La2TaIr3Si4 (No. 115), W-on-Ta substitution (WTa), on 1 of 4 sublattice sites by PBEsol => substitution energy 0.74 eV
A15 Ta3Sn, Cd-on-Ta substitution (CdTa), on 1 of 24 sublattice sites by PET-MAD-S 1.6 (machine-learned potential) => substitution energy 1.11 eV
4H-SiC (P63mc), As substituting for Si (site 2 of 2), 1 in 16 by LDA => substitution energy 3.46 eV
ordered Cd0.375Zn0.625S0.625Se0.375 (No. 6), P-on-Se substitution (PSe) (next to 3 Cd and 1 Zn), on 1 of 6 sublattice sites by r2SCAN => substitution energy 1.99 eV
cotunnite-type calcium difluoride, Ti-on-Ca substitution (TiCa), on 1 of 8 sublattice sites by PBEsol => substitution energy 4.10 eV
D022 Pd3In, Sn-on-In substitution (SnIn), on 1 of 8 sublattice sites by PBEsol => substitution energy -0.32 eV
ordered CaPd2Sn0.5Ge1.5 (No. 21), Al-on-Ge substitution (AlGe) (4-fold site), on 1 of 9 sublattice sites by HSE06 (remark: doubtful: it includes the strain energy of another functional's geometry) => substitution energy -0.61 eV
CsCl-type iron monosilicide, Zn-on-Si substitution (ZnSi), on 1 of 16 sublattice sites by r2SCAN => substitution energy 0.58 eV
TlCr5Se8 (No. 2), vanadium-on-Cr substitution (site 1 of 3), on 1 of 10 sublattice sites by HSE06 => substitution energy -0.77 eV
Sn2TiO4 (No. 135), P-on-Sn substitution (PSn), on 1 of 8 sublattice sites by BLYP (remark: doubtful: it includes the strain energy of another functional's geometry) => substitution energy 0.62 eV
BaV3O8 (P21/m), K substituting for Ba, 1 in 4 by HSE06 (remark: doubtful: it includes the strain energy of another functional's geometry) => substitution energy 4.15 eV
AgC4N3 (silver(I) tricyanomethanide) (No. 46), Hg-on-Ag substitution (HgAg), on 1 of 4 sublattice sites by r²SCAN+D4 => substitution energy 1.29 eV
CaYSe2 (No. 123), Pb-on-Ca substitution (PbCa), on 1 of 8 sublattice sites by PET-MAD-S 1.6 (machine-learned potential) => substitution energy 3.63 eV
orthorhombic tungsten monophosphide, Cd-on-W substitution (CdW), on 1 of 16 sublattice sites by HSE06 => substitution energy 2.64 eV
Cu3BiS4 (Pmn21), Mo substituting for Bi, 1 in 4 by r²SCAN+D3(BJ)-ATM (remark: doubtful: it includes the strain energy of another functional's geometry) => substitution energy -1.16 eV
Ti3Mn8Ga (No. 156), Hf-on-Ti substitution (HfTi) (next to 12 Mn and 4 Ti), on 1 of 9 sublattice sites by MS-B86bl (remark: doubtful: it includes the strain energy of another functional's geometry) => substitution energy 0.20 eV
Rb3MgH5 (No. 140), In-on-Mg substitution (InMg), on 1 of 4 sublattice sites by PBEsol => substitution energy 2.05 eV
Tl4PbTe3 (No. 140), Br-on-Te substitution (BrTe) (8-fold site), on 1 of 12 sublattice sites by PET-OMat-S (machine-learned potential) => substitution energy -0.74 eV
ScFeGe (No. 139), Si-on-Ge substitution (SiGe), on 1 of 10 sublattice sites by r2SCAN (remark: doubtful: it relaxed to a cell whose proportions differ from the given one's by over 8%) => substitution energy -0.04 eV
Ti3AgCu4 (No. 25), Ni-on-Ag substitution (NiAg), on 1 of 4 sublattice sites by SevenNet-l3i5 (machine-learned potential) => substitution energy -0.81 eV
Zr2TiS6 (No. 164), P-on-S substitution (PS) (site 2 of 3), on 1 of 24 sublattice sites by LDA (remark: doubtful: it includes the strain energy of another functional's geometry) => substitution energy 2.47 eV
ordered In0.5Ga0.125Al0.375N (No. 6), Cd-on-In substitution (CdIn) (site 2 of 4), on 1 of 8 sublattice sites by LDA (remark: doubtful: it includes the strain energy of another functional's geometry) => substitution energy 2.23 eV
MgMoN2 (No. 194), Cd-on-Mg substitution (CdMg), on 1 of 8 sublattice sites by LDA (remark: doubtful: it includes the strain energy of another functional's geometry) => substitution energy 4.44 eV
SrLa2S2F4 (No. 139), Ba-on-La substitution (BaLa), on 1 of 10 sublattice sites by MACE-MPA-0 (machine-learned potential) => substitution energy 1.21 eV
A15 Nb3Si (Pm-3n), Ru substituting for Nb, 1 in 24 by SG4 (remark: doubtful: it includes the strain energy of another functional's geometry) => substitution energy -0.78 eV
ordered In0.125Ga0.875N (No. 6), O-on-N substitution (ON) (site 7 of 8), on 1 of 16 sublattice sites by r2SCAN => substitution energy -0.80 eV
Ag3In (No. 12), Zn-on-In substitution (ZnIn), on 1 of 8 sublattice sites by PBEsol => substitution energy 0.16 eV
KTe3O6F (R-3), Rb substituting for K, 1 in 4 by PBEsol => substitution energy 0.04 eV
ordered Sn0.8Ge0.2Se2 (No. 164), vanadium-on-Sn substitution (site 2 of 2), on 1 of 12 sublattice sites by HSE06+D3(BJ) (remark: doubtful: it includes the strain energy of another functional's geometry) => substitution energy -0.08 eV
CuHg2GaTe4 (No. 121), Ag-on-Cu substitution (AgCu), on 1 of 4 sublattice sites by r²SCAN+rVV10 => substitution energy 0.05 eV
MnFe2Pd2Ni7 (No. 115), Pt-on-Pd substitution (PtPd), on 1 of 8 sublattice sites by PET-OMat-S (machine-learned potential) => substitution energy -0.46 eV
Au2AgAlTe4 (No. 121), Mn-on-Au substitution (MnAu), on 1 of 8 sublattice sites by SevenNet-l3i5 (machine-learned potential) => substitution energy -0.41 eV